Calculated properties

Crystal; System; Method; Remark; Shortest nonbonded H···Mo distance between adsorbate H and surface Mo [Å]
RuCp2 adsorbed on a free monolayer of MoS2, with one top S in 16 missing; molecular adsorption, coverage 0.72 nm⁻²; r2SCAN+rVV10; the gap nearly closes, so it's sensitive to the cell and method; 3.37